Simulation summary

Experiment gives Ga5Gd3O12 (Ia-3d) a longitudinal speed of sound of 6.4 km/s (garnet, single crystal, 293 K, Hill average of single-crystal constants, adiabatic, ultrasonic pulse), a transverse speed of sound of 3.529 km/s (garnet, single crystal, 298 K, Hill average of single-crystal constants, adiabatic, ultrasonic pulse) and a Debye temperature of 512 K (garnet, single crystal, from elastic constants, from measured elastic constants, Brillouin scattering). Ga5Gd3O12 [Ia-3d, #230] was studied in revPBE+D3, where its compressional wave velocity v_p equals 6.10 km/s, its transverse elastic wave velocity equals 3.34 km/s and its Debye characteristic temperature equals 483 K. alpha-MoO3 [Pnma] was studied in DFT-r2SCAN (remark: the highest polar mode's), where its transverse optical phonon frequency at the Γ point equals 1055 cm-1.